{"formula": "ZrPS", "sg": "Immm, orthorhombic", "xc": "r²SCAN", "remark": "metallic, and in good metals electrons carry most of the heat", "bulk over shear modulus": 1.57, "longitudinal sound speed [km/s]": 6.87, "transverse sound speed [km/s]": 4.03, "mean sound speed [km/s]": 4.47, "Debye temperature [K]": 506, "minimum lattice thermal conductivity [W/(m K)]": 1.2}
{"formula": "Ga₄Pt₂Sc₃", "sg": "C2/m, monoclinic", "xc": "r²SCAN", "remark": "metallic, and in good metals electrons carry most of the heat", "bulk over shear modulus": 1.88, "longitudinal sound speed [km/s]": 4.93, "transverse sound speed [km/s]": 2.75, "mean sound speed [km/s]": 3.07, "Debye temperature [K]": 353, "minimum lattice thermal conductivity [W/(m K)]": 0.87}
{"formula": "Pd4Ag3Zn", "sg": "I4/mmm", "xc": "r²SCAN", "remark": "metallic, and in good metals electrons carry most of the heat", "bulk over shear modulus": 3.81, "longitudinal sound speed [km/s]": 4.19, "transverse sound speed [km/s]": 1.85, "mean sound speed [km/s]": 2.08, "Debye temperature [K]": 248, "minimum lattice thermal conductivity [W/(m K)]": 0.70}
{"formula": "NbTa₂Ti", "sg": "F4̄3m, cubic", "xc": "r²SCAN", "remark": "metallic, and in good metals electrons carry most of the heat", "bulk over shear modulus": 4.54, "longitudinal sound speed [km/s]": 4.23, "transverse sound speed [km/s]": 1.75, "mean sound speed [km/s]": 1.98, "Debye temperature [K]": 225, "minimum lattice thermal conductivity [W/(m K)]": 0.63}